According to r2SCAN+U, ScGeMoO6 in P42nm has a hull distance of 51 meV/atom and a theoretical density of 5.31 g/cm3.
At the DFT (r2SCAN) level, Rh2Sr2P in C2/c shows a principal EFG component Vzz at the P site of -1.70 ×10²¹ V/m² and a quadrupole asymmetry parameter for phosphorus of 0.15.
According to r2SCAN+rVV10 shifted to the HSE06 gap, Rb2Al2P2S9 in Pmn21 has a photon energy at which the direct absorption coefficient reaches 1 μm⁻¹ of 3.96 eV, a theoretical E_onset − Eg of 0.27 eV, a photon energy at which the direct absorption coefficient reaches 10 μm⁻¹ of 4.33 eV, an α at 589 nm (direct transitions only) of 0.00 per μm and an ideal PCE at 0.5 μm absorber thickness (direct transitions only) of 0.2 %.
At the DFT (r2SCAN) level, CdScO5As in C2/c shows a closest As–O contact distance of 1.69 Å, a closest Sc–O contact distance of 2.00 Å and a closest Cd–O contact distance of 2.09 Å.
At the DFT (r2SCAN) level, Cu4NiSe4 in I-42m shows a copper 3d occupation number per atom of 9.6, a mean energy of the filled copper 3d states measured from the Fermi level of -2.66 eV, a nickel 3d occupation number per atom of 8.8, a mean energy of the filled nickel 3d states measured from the Fermi level of -1.98 eV, a selenium 4p occupation number per atom of 4.8 and a mean energy of the filled selenium 4p states measured from the Fermi level of -3.86 eV.
At the DFT (r2SCAN) level, BeLiB14 in Imma shows a volume-normalized absorption cross section of a small nanosphere in water (400–700 nm) of 6.1 μm²/μm³ and a volume-normalized absorption cross section of a small nanosphere in water (700–1350 nm) of 15 μm²/μm³.
At the DFT (r2SCAN) level, Ga3Co8Mn4Si in R-3m shows a closest Co–Si contact distance of 2.37 Å, a closest Mn–Co contact distance of 2.39 Å and a closest Co–Ga contact distance of 2.45 Å.
At the r2SCAN shifted to the HSE06 gap level, NpO5S in C2/c shows a b-axis refractive index at 589 nm of 1.66, a refractive index at 589 nm normal to the bc plane of 1.67 and a refractive index at 589 nm for light polarized along c of 2.01.
According to r2SCAN+rVV10, C6H14N8NiO2 in P21/c has a formation energy of -0.13 eV per atom.
At the DFT (r2SCAN) level, Mn2AgSe4 in Fd-3m shows an elastic stiffness C11 of 75.4 GPa, an elastic stiffness C12 of 59.5 GPa and an elastic stiffness C44 of 21.9 GPa.
At the DFT (r2SCAN) level, Ga4Cu5 in P-1 shows a CIELAB lightness L* of 89, a CIELAB a* of 0.00, a b* value of 4 and a chroma (C*ab) of 4.
At the DFT (r2SCAN) level, Ca5Mg2 in R-3m shows a calcium 3d density of states at the Fermi energy per eV per calcium atom of 0.79.
At the r2SCAN+U+rVV10 level, Co2AgF12 in P-1 shows an elastic stiffness C24 of 4.0 GPa, an elastic stiffness C25 of 0.2 GPa, an elastic stiffness C26 of -0.2 GPa, an elastic stiffness C34 of -2.3 GPa, an elastic stiffness C35 of 3.9 GPa and an elastic stiffness C36 of -3.8 GPa.
According to r2SCAN shifted to the HSE06 gap, SnPd2BaS4 in C2 has a photon energy at which the direct absorption coefficient reaches 10 μm⁻¹ of 1.75 eV and an ideal PCE at 0.5 μm absorber thickness (direct transitions only) of 19.3 %.
According to hybrid DFT (HSE06), YRh4Ag in F-43m has a theoretical electronic band gap of 0.00 eV.
According to DFT (r2SCAN), RhVTa in Amm2 has a volume-normalized absorption cross section of a small nanosphere in water (400–700 nm) of 9.7 μm²/μm³ and a volume-normalized absorption cross section of a small nanosphere in water (700–1350 nm) of 3.4 μm²/μm³.
According to DFT (r2SCAN), PdBaO3 in P63/mmc has an electron effective mass in the ab plane of 1.8 m_e and a c-axis electron effective mass of 0.79 m_e.
At the r2SCAN shifted to the HSE06 gap + SOC level, Bi2SiO5 in Cmc21 shows a photon energy at which the direct absorption coefficient reaches 1 μm⁻¹ of 3.81 eV, a theoretical E_onset − Eg of 0.14 eV, a photon energy at which the direct absorption coefficient reaches 10 μm⁻¹ of 4.88 eV, an α at 589 nm (direct transitions only) of 0.00 per μm and an ideal PCE at 0.5 μm absorber thickness (direct transitions only) of 0.3 %.
At the DFT (r2SCAN) level, Co6HoGe6 in P6/mmm shows a reflectivity for light of wavelength 450 nm of 47 %, a reflectivity for light of wavelength 550 nm of 47 %, a reflectivity for light of wavelength 633 nm of 46 % and a reflectivity for light of wavelength 650 nm of 45 %.
According to r2SCAN+U, TaNpCsO6 in Imma has a magnitude of ms(Np) with SOC of 0.97 Bohr magnetons.
At the DFT (r2SCAN) level, Sn3Ru2 in Pcca shows an average atomic basin volume of ruthenium from Bader analysis of 19.0 Å3 and an average atomic basin volume of tin from Bader analysis of 19.2 Å3.
According to DFT (r2SCAN), AuPd3Mg in C2/c has a CIELAB lightness L* of 81, a CIELAB a* of 0.00, a b* value of 5 and a chroma (C*ab) of 5.
According to DFT (r2SCAN), RhLaCa3 in C2/m has a bare intraband plasma frequency ħω_p of 2.08 eV, a smallest principal value of unscreened ħω_p of 1.68 eV, an energy of the lowest-lying plasmon of 9.90 eV, a −ε1/ε2 at 633 nm of 0.58, a solar-weighted absorptance of an optically thick sample of 42 % and a visible transmittance T_vis at a film thickness of 10 nm of 49 %.
According to r2SCAN+rVV10, C3H5NS2 in P-1 has a sulfur 3p occupation number per atom of 4.1 and a band center ε_3p − E_VBM of occupied S states of -2.33 eV.